First-principles data

Within r2SCAN+rVV10, Cs4La3USe8 (space group R-3m) is found to have a field gradient Vzz (La) of 4.63 ×10²¹ V/m², a field gradient's asymmetry (La) of 0.08, a quadrupole coupling size (La) of 23.1 MHz and a highest NQR line (La) of 4.94 MHz.
Y2Pd3AlGe4 (space group P-4m2, No. 115) was studied in DFT-r2SCAN, where its field gradient Vzz (Y) equals 5.08 ×10²¹ V/m², its field gradient's asymmetry (Y) equals 0.07, its field gradient Vzz (Al) equals -0.80 ×10²¹ V/m², its field gradient's asymmetry (Al) equals 0.00, its quadrupole coupling size (Al) equals 2.85 MHz and its highest NQR line (Al) equals 0.855 MHz.
Within DFT-r2SCAN, Nb4SnB3 (space group P63/mmc) is found to have a field gradient Vzz (Sn) of -26.3 ×10²¹ V/m² and a field gradient's asymmetry (Sn) of 0.00.
Within DFT-r2SCAN, Sc8MnZn2 (space group C2/m, No. 12) is found to have a field gradient Vzz (Mn) of 3.57 ×10²¹ V/m², a field gradient's asymmetry (Mn) of 0.56, a quadrupole coupling size (Mn) of 28.5 MHz, a highest NQR line (Mn) of 8.11 MHz, a field gradient Vzz (Zn) of -4.16 ×10²¹ V/m² and a field gradient's asymmetry (Zn) of 0.21.
Within DFT-r2SCAN, ordered PdIn0.5Al0.5 (space group P4/mmm, No. 123) is found to have a field gradient Vzz (In) of -4.62 ×10²¹ V/m², a field gradient's asymmetry (In) of 0.00, a quadrupole coupling size (In) of 86.3 MHz, a highest NQR line (In) of 14.4 MHz, a field gradient Vzz (Al) of 0.71 ×10²¹ V/m² and a field gradient's asymmetry (Al) of 0.00.
Within r2SCAN+rVV10, CuC3H6S3I (space group P-1, No. 2) is found to have a field gradient Vzz (Cu) of -3.25 ×10²¹ V/m², a field gradient's asymmetry (Cu) of 0.07, a quadrupole coupling size (Cu) of 17.3 MHz, a highest NQR line (Cu) of 8.65 MHz, a field gradient Vzz (I) of -22.7 ×10²¹ V/m² and a field gradient's asymmetry (I) of 0.68.
Within r2SCAN+rVV10, Cs2Br3Cl6 (space group C2/c, No. 15) is found to have a field gradient Vzz (Cs) of -5.20 ×10²¹ V/m², a field gradient's asymmetry (Cs) of 0.57, a quadrupole coupling size (Cs) of 0.431 MHz and a highest NQR line (Cs) of 0.089 MHz.
Within r2SCAN+U, Ce6WO12 (space group R-3, No. 148) is found to have a field gradient Vzz (W) of -11.4 ×10²¹ V/m² and a field gradient's asymmetry (W) of 0.00.
Within r2SCAN+rVV10, C18H14F4N2O2 (space group P-1, No. 2) is found to have a field gradient Vzz (O) of 15.7 ×10²¹ V/m², a field gradient's asymmetry (O) of 0.53, a quadrupole coupling size (O) of 9.74 MHz, a highest NQR line (O) of 2.79 MHz, a field gradient Vzz (N) of -7.87 ×10²¹ V/m² and a field gradient's asymmetry (N) of 0.19.
Rb2Li2TiSe4 (space group P42/mcm, No. 132) was studied in r2SCAN+rVV10, where its field gradient Vzz (Se) equals 2.08 ×10²¹ V/m² and its field gradient's asymmetry (Se) equals 0.60.
Mg3Co7B2 (space group R-3m, No. 166) was studied in DFT-r2SCAN, where its field gradient Vzz (B) equals -0.70 ×10²¹ V/m², its field gradient's asymmetry (B) equals 0.00, its quadrupole coupling size (B) equals 0.692 MHz and its highest NQR line (B) equals 0.346 MHz.
Within r2SCAN+rVV10, HgTl2S (space group R3m, No. 160) is found to have a field gradient Vzz (S) of -0.66 ×10²¹ V/m², a field gradient's asymmetry (S) of 0.00, a quadrupole coupling size (S) of 1.10 MHz and a highest NQR line (S) of 0.551 MHz.